Computed values

PET-OMat-S (machine-learned potential) gives monoclinic yttrium scandate (space group P2₁/m) a volume of 13.9 Å³/atom. HSE06 hybrid DFT predicts that tetragonal Cu₂MgGeTe₄ (space group I4̄2m) (+4.5% biaxial strain in the (001) plane) has a volume of 29.5 Å³/atom. AM05 gives Mg3HgTe4 (space group P-43m) a volume of 34.0 Å³/atom. DFT (PBEsol) gives NaBiHf2O6 (space group R3) (+1% uniaxial strain along [11-20]) a lowest optical phonon at the zone centre (negative if imaginary) of 101.5 cm⁻¹, a mean electronic relative permittivity of 5.086 and a long-wavelength refractive index (mean over directions) of 2.255. M05-2X predicts that tetragonal Ca₄AsBiO (space group I4mm) has a calculated band gap of 4.40 eV. PET-OMat-S (machine-learned potential) predicts that trigonal HgCdBeS₃ (space group P3m1) has a bulk modulus of 58 GPa. DFT-LDA gives La6SbAs2Te3 (space group C2/m) a density of states within about 0.4 eV of the Fermi level of 0.488 states/eV per atom. PET-OMat-S (machine-learned potential) gives K2YBiSe4 (space group P2/m) a bulk modulus of 34 GPa. HSE06 hybrid DFT gives tetragonal In₂ZnLaAl (space group I4mm) a volume of 23.4 Å³/atom. r2SCAN meta-GGA gives Ca3BPO3 (space group P63/mmc) a lowest optical phonon at the zone centre (negative if imaginary) of 83.24 cm⁻¹, a mean lattice thermal conductivity at 300 K of 3.438 W/(m K), a lattice thermal conductivity across the c axis at 300 K of 3.301 W/(m K), a lattice thermal conductivity along the c axis at 300 K of 3.711 W/(m K) and a mean lattice thermal conductivity at 300 K with a single isotope of each element of 3.486 W/(m K). r2SCAN meta-GGA gives InVSe2 (space group P-6m2) (+1.5% shear strain between [0001] and [1-100]) (remark: without LO-TO splitting) a highest zone-center phonon of 378 cm-1. r2SCAN meta-GGA gives ZnTaNO2 (space group I4/mcm) a hole mass (harmonic mean over directions) of 0.401 m_e. HSE06+D3(BJ) predicts that orthorhombic NiNO₂F₆ (space group Cmmm) (at 1.5 GPa) has a volume of 11.8 Å³/atom. DFT (PBEsol) predicts that orthorhombic Zn₃Hg₂CdTe₆ (space group Pmm2) has a transverse speed of sound in a polycrystal of 1.655 km/s and an elastic Debye temperature of 175.8 K. MACE-MPA-0 (machine-learned potential) predicts that orthorhombic SnBa₂S₄ (space group Ama2) has a bulk modulus of 27 GPa. HISS predicts that rhombohedral Sc₃S₂ (space group R3̄m) (+1.2% uniaxial strain along [0001]) has a density of states within about 0.2 eV of the Fermi level of 0.521 states/eV per atom.